First-principles data

## CuPt-ordered Ga2PAs [R3m]
HSE06@PBE results
calculated lowest direct bandgap: 1.501 eV
experiment: GaP0.5As0.5 (alloy, F-43m): smallest direct gap 2.04 eV (polycrystal, 1e+17 carriers per cm³, 300 K, electroreflectance)

## SnPbSTe(11-20) [R3m, rhombohedral], 4.4 Å thick film
HSEsol results
calculated lowest direct bandgap: 1.923 eV